Computed values

| Formula | Space group | System | Theory | Remark | Result |
|---|---|---|---|---|---|
| Hf₂TiPd₄As₄ | P1 | Lu-on-Hf substitution (15-fold site), 1 in every 6 substituted | MS0 | doubtful: it includes the strain energy of another functional's geometry | substitution energy -0.40 eV |
| VSe | Cmcm | Nb substituting for V, 1 in 16 | HSE06 | doubtful: it includes the strain energy of another functional's geometry | substitution energy 2.32 eV |
| HfGe₃Si₂N₈ | R3m | neutral antisite Hf on the Ge sublattice, vs. pure elements, 28 atoms/cell | r2SCAN | doubtful | energy of formation -2.97 eV |
| LaRhGeO(100) slab | P4/nmm | thickness t = 8.2 Å | PBEsol | - | work function Φ 3.73 eV |
| ScZrTaO₆ | P4₂nm | - | PBEsol | - | computed largest spacing between adjacent energy levels near the Fermi level 3.323 eV; computed energy separation between the highest filled and lowest empty states 3.323 eV |
| ScAlN2 | R3m | C substituting for N (next to 4 Sc), 1 in 16 | r2SCAN | - | total magnetic moment per cell 1 Bohr magnetons; maximum site-projected spin moment 0.543 Bohr magnetons |
| Zr₂AuC | P6₃/mmc | neutral C vacancy, 32-atom supercell | optB88-vdW | - | N(E) within ~0.4 eV of EF 0.726 states/eV per atom |
| PtNiF2 | R-3m | (11-20) surface, 8.4 Å film | PET-OMat-S (machine-learned potential) | - | surface energy 0.59 J m⁻² |
| MgPd₅Te | P4/mmm | - | mBEEF | - | N(E) within ~0.4 eV of EF 0.282 states/eV per atom |
| In₃Te₄ | R3̄m | Ir-on-In substitution (site 2 of 2), 1 in every 12 substituted | BEEF-vdW | - | N(E) within ~0.4 eV of EF 0.275 states/eV per atom |
| TaV2Ga | P4/mmm | Sn substituting for Ga, 12.5% Sn | OFR2 | - | N(E) within ~0.4 eV of EF 0.859 states/eV per atom |
| YMnAu₄ | - | slab model of the (110) surface, thickness ≈ 8 Å, Ag substituted for the outermost Au | PBEsol | - | computed band-gap energy 0.00 eV |
| ordered Hf₀.₅Zr₀.₅N | P6̄m2 | Mo-on-Zr substitution, 1 in every 9 substituted | LDA | - | N(E) within ~0.4 eV of EF 0.281 states/eV per atom |
| Ga3AlP3As | Pm | - | evGW0@r2SCAN | - | computed band-gap energy 2.20 eV |
| Cd₆SSe₄Te | Cm | neutral antisite Te on the Se sublattice (site 1 of 4), 36-atom supercell | HSE06 | - | computed largest spacing between adjacent energy levels near the Fermi level 1.297 eV; computed energy separation between the highest filled and lowest empty states 1.297 eV |
| CoI₃ | C2/m | - | LDA | - | computed largest spacing between adjacent energy levels near the Fermi level 0.531 eV; computed energy separation between the highest filled and lowest empty states 0.531 eV |